DFT results

At the HSE06 level, rubidium gold iodide (Rb$_2$AuI) (Fm$\bar{3}$m) shows a calculated least direct gap of 3.36 eV.
According to r²SCAN, UMnAl intermetallic (Imma) has a largest atomic moment of 2.94 μB.
According to r2SCAN+rVV10, Li2CoI2Cl2 (Cmmm) has a density of 3.99 g/cm³, an energy above competing phases of 87 meV/atom and a cohesive energy of 3.20 eV/atom.
At the r²SCAN level, cubic Be2PtRu (No. 225) shows a volume of 10.9 Å³/atom.
At the HSE06+D3 level, Mg(IO$_3$)$_2$ (P3) shows a calculated band gap of 4.93 eV.
According to HSE06, Pd$_2$S$_3$Cl (C2/m) has a calculated least direct gap of 1.46 eV.
At the r²SCAN level, Pb$_2$TeO$_5$ (C2/c) shows a net moment of 0.00 μB/atom.
At the r2SCAN+U level, MgMnSi$_2$O$_6$ (C2) shows an energy of formation of -2.92 eV/atom.
At the r2SCAN+rVV10 level, Y(BH$_4$)Br$_2$ (I222) shows an energy of formation of -0.91 eV/atom.
In experiments on GeSe (Pnma), the formation enthalpy is -50.3 kJ/mol (298.15 K). At the rev-vdW-DF2 level, orthorhombic GeSe shows an energy of formation of -0.25 eV/atom.
At the r2SCAN with spin-orbit coupling level, WSe$_3$Br$_6$ (R$\bar{3}$) shows a spin splitting at the valence edge in r2SCAN of 0.000 meV, a Rashba coefficient of the valence edge in r2SCAN of 0.00 eV Å, a spin splitting at the conduction edge in r2SCAN of 0.000 meV, a Rashba coefficient of the conduction edge in r2SCAN of 0.00 eV Å and a valley splitting of the valence edge in r2SCAN of 0.000 meV.
At the r²SCAN level, scandium titanium iron silicide (ScTiFeSi$_2$) (C2/m) shows a density of 4.51 g/cm³, an energy above competing phases of 93 meV/atom, a cohesive energy of 5.19 eV/atom and a states at Fermi level of 0.66 per eV per atom.